transition-state theory on r2SCAN+rVV10 (no better than guessing on published processes) run on clean silicon (100) with p(2×2) buckled dimers versus amorphous HfO2 with OH groups at a density of 6.7 nm⁻², initial uptake of Ge2H6 with no inhibitor, 10 Pa precursor partial pressure (remark: this method missed its lab check on sticking probabilities; first steps on ideal surfaces, not a film's selectivity; one patch of a glass that a learned potential made; the limits are for a further step that takes 1 s or no time; this approach missed its lab check on selectivity; uptake on HfO2 is rough) finished: log10 relative uptake rate (bare Si vs. HfO2, 400 °C, lower limit) = 4.8, log10 relative uptake rate (bare Si vs. HfO2, 500 °C, lower limit) = 4.4, log10 relative uptake rate (bare Si vs. HfO2, 600 °C, lower limit) = 3.1, log₁₀ of the bare Si to HfO2 uptake-rate ratio at 400 °C (upper limit) = 8.2, log₁₀ of the bare Si to HfO2 uptake-rate ratio at 500 °C (upper limit) = 7.5, log₁₀ of the bare Si to HfO2 uptake-rate ratio at 600 °C (upper limit) = 7.1